With r²SCAN, we obtain for Ba₃SrZn₂W₂O₁₂ [R3m] a frequency of the strongest IR mode of 295 cm-1, a maximum IR mode intensity of 4534 km/mol, a total intensity of the IR-active modes of 20866 km/mol and a max. polar LO freq. of 828 cm-1. Calculations on K₃BP₂ [C2/c] with r2SCAN+rVV10 and r2SCAN yield a frequency of the strongest IR mode of 1134 cm-1, a maximum IR mode intensity of 1875 km/mol, a total intensity of the IR-active modes of 2573 km/mol and a max. polar LO freq. of 1179 cm-1. Calculations on Ba₂InOsO₆ [Fm3̄m] with r2SCAN and HSE06 yield a frequency of the strongest IR mode of 578 cm-1, a maximum IR mode intensity of 5817 km/mol, a total intensity of the IR-active modes of 10542 km/mol and a max. polar LO freq. of 728 cm-1. With r2SCAN+rVV10 and r2SCAN, we obtain for Cd₃SeS₂ [Fdd2] a frequency of the strongest IR mode of 247 cm-1, a maximum IR mode intensity of 286 km/mol, a total intensity of the IR-active modes of 1483 km/mol and a max. polar LO freq. of 297 cm-1. Calculations on In₂GeTe₄ [I4̄] with r2SCAN+rVV10 and r2SCAN yield a frequency of the strongest IR mode of 157 cm-1, a maximum IR mode intensity of 372 km/mol, a total intensity of the IR-active modes of 1040 km/mol and a max. polar LO freq. of 177 cm-1. Calculations on CuHgSCl [Pmma] with r2SCAN+rVV10 and r2SCAN yield a frequency of the strongest IR mode of 240 cm-1, a maximum IR mode intensity of 71.9 km/mol, a total intensity of the IR-active modes of 437 km/mol and a max. polar LO freq. of 361 cm-1. With r2SCAN+rVV10 and r2SCAN, we obtain for Sc₂Te₃ [P3̄1c] a frequency of the strongest IR mode of 187 cm-1, a maximum IR mode intensity of 1058 km/mol, a total intensity of the IR-active modes of 2993 km/mol and a max. polar LO freq. of 281 cm-1. Calculations on Sc(NH3)Br3 [P-1] with r2SCAN+rVV10 and r2SCAN yield a frequency of the strongest IR mode of 3405 cm-1, a maximum IR mode intensity of 632 km/mol, a total intensity of the IR-active modes of 3059 km/mol and a max. polar LO freq. of 3494 cm-1. With r²SCAN, we obtain for Mg2ZnO3 [P-3m1] a frequency of the strongest IR mode of 384 cm-1, a maximum IR mode intensity of 1544 km/mol, a total intensity of the IR-active modes of 3682 km/mol and a max. polar LO freq. of 689 cm-1. Calculations on Ba₂Ag(BO₃)₂ [C2/m] with r2SCAN and HSE06 yield a frequency of the strongest IR mode of 1131 cm-1, a maximum IR mode intensity of 4643 km/mol, a total intensity of the IR-active modes of 9270 km/mol and a max. polar LO freq. of 1382 cm-1. With r2SCAN+rVV10 and HSE06, we obtain for C₄H₁₂Cl₂FeO₄ [P2₁/c] a frequency of the strongest IR mode of 3448 cm-1, a maximum IR mode intensity of 4007 km/mol, a total intensity of the IR-active modes of 9436 km/mol and a max. polar LO freq. of 3498 cm-1. With r²SCAN, we obtain for KAgCO3 [Ibca] a frequency of the strongest IR mode of 1473 cm-1, a maximum IR mode intensity of 1383 km/mol, a total intensity of the IR-active modes of 3235 km/mol and a max. polar LO freq. of 1559 cm-1. With r²SCAN, we obtain for AlPO₄ [C2] a frequency of the strongest IR mode of 1120 cm-1, a maximum IR mode intensity of 677 km/mol, a total intensity of the IR-active modes of 4368 km/mol and a max. polar LO freq. of 1266 cm-1. Calculations on KOsF6 [R-3] with r2SCAN and HSE06 yield a frequency of the strongest IR mode of 610 cm-1, a maximum IR mode intensity of 854 km/mol, a total intensity of the IR-active modes of 1614 km/mol and a max. polar LO freq. of 681 cm-1. With r²SCAN, we obtain for KPt₂S₃ [R3̄m] a frequency of the strongest IR mode of 322 cm-1, a maximum IR mode intensity of 305 km/mol, a total intensity of the IR-active modes of 491 km/mol and a max. polar LO freq. of 334 cm-1. With r²SCAN, we obtain for SrAl₂SiO₆ [C2/c] a frequency of the strongest IR mode of 831 cm-1, a maximum IR mode intensity of 982 km/mol, a total intensity of the IR-active modes of 6569 km/mol and a max. polar LO freq. of 1138 cm-1. With r2SCAN and HSE06, we obtain for AgCuF6 [R-3] a frequency of the strongest IR mode of 514 cm-1, a maximum IR mode intensity of 1879 km/mol, a total intensity of the IR-active modes of 3511 km/mol and a max. polar LO freq. of 611 cm-1. With r²SCAN, we obtain for LiInO₂ [I4₁/amd] a frequency of the strongest IR mode of 223 cm-1, a maximum IR mode intensity of 941 km/mol, a total intensity of the IR-active modes of 2634 km/mol and a max. polar LO freq. of 672 cm-1. With r²SCAN, we obtain for Mg₂ZnSe₂S [Cmc2₁] a frequency of the strongest IR mode of 264 cm-1, a maximum IR mode intensity of 385 km/mol, a total intensity of the IR-active modes of 1742 km/mol and a max. polar LO freq. of 377 cm-1. With r2SCAN+rVV10 and HSE06, we obtain for C₂₂H₂₂MnN₈O₆S₂ [P1̄] a frequency of the strongest IR mode of 3327 cm-1, a maximum IR mode intensity of 4374 km/mol, a total intensity of the IR-active modes of 16934 km/mol and a max. polar LO freq. of 3351 cm-1. Calculations on Se [C222₁] with r2SCAN+rVV10 and r2SCAN yield a frequency of the strongest IR mode of 296 cm-1, a maximum IR mode intensity of 6.19 km/mol, a total intensity of the IR-active modes of 9.29 km/mol and a max. polar LO freq. of 298 cm-1. With r²SCAN, we obtain for La₂HfN₂Se₂ [I4/mmm] a frequency of the strongest IR mode of 33 cm-1, a maximum IR mode intensity of 5215 km/mol, a total intensity of the IR-active modes of 11321 km/mol and a max. polar LO freq. of 625 cm-1. Calculations on Li3AlF6 [Pna21] with r²SCAN yield a frequency of the strongest IR mode of 574 cm-1, a maximum IR mode intensity of 342 km/mol, a total intensity of the IR-active modes of 3211 km/mol and a max. polar LO freq. of 737 cm-1. With r2SCAN+rVV10 and r2SCAN, we obtain for TlBiS2 [R-3m] a frequency of the strongest IR mode of 87 cm-1, a maximum IR mode intensity of 2647 km/mol, a total intensity of the IR-active modes of 3527 km/mol and a max. polar LO freq. of 241 cm-1. With r2SCAN+U and HSE06, we obtain for Co2ScSnO6 [R3] a frequency of the strongest IR mode of 492 cm-1, a maximum IR mode intensity of 2572 km/mol, a total intensity of the IR-active modes of 7534 km/mol and a max. polar LO freq. of 702 cm-1. Calculations on CrAsTe [P2₁3] with r2SCAN and PBEsol+U yield a frequency of the strongest IR mode of 220 cm-1, a maximum IR mode intensity of 16.3 km/mol, a total intensity of the IR-active modes of 59.5 km/mol and a max. polar LO freq. of 254 cm-1. With r2SCAN+rVV10 and r2SCAN, we obtain for SrCaSb [I4/mmm] a frequency of the strongest IR mode of 127 cm-1, a maximum IR mode intensity of 231 km/mol, a total intensity of the IR-active modes of 619 km/mol and a max. polar LO freq. of 221 cm-1. Calculations on FeAl(BO₃)₂ [R3̄] with r2SCAN+U and HSE06 yield a frequency of the strongest IR mode of 1237 cm-1, a maximum IR mode intensity of 5278 km/mol, a total intensity of the IR-active modes of 10061 km/mol and a max. polar LO freq. of 1418 cm-1. Calculations on Nd₃TaO₇ [C222₁] with r²SCAN yield a frequency of the strongest IR mode of 287 cm-1, a maximum IR mode intensity of 1577 km/mol, a total intensity of the IR-active modes of 12466 km/mol and a max. polar LO freq. of 843 cm-1. Calculations on Sr2Ca2Bi2S [I4/mmm] with r2SCAN+rVV10 and r2SCAN yield a frequency of the strongest IR mode of 403 cm-1, a maximum IR mode intensity of 792 km/mol, a total intensity of the IR-active modes of 2409 km/mol and a max. polar LO freq. of 415 cm-1. With r2SCAN+rVV10 and r2SCAN, we obtain for NaLuCl₄ [Pbcn] a frequency of the strongest IR mode of 182 cm-1, a maximum IR mode intensity of 153 km/mol, a total intensity of the IR-active modes of 855 km/mol and a max. polar LO freq. of 305 cm-1. Calculations on LiH₂AsO₄ [Pna2₁] with r²SCAN yield a frequency of the strongest IR mode of 2598 cm-1, a maximum IR mode intensity of 3006 km/mol, a total intensity of the IR-active modes of 10561 km/mol and a max. polar LO freq. of 2884 cm-1.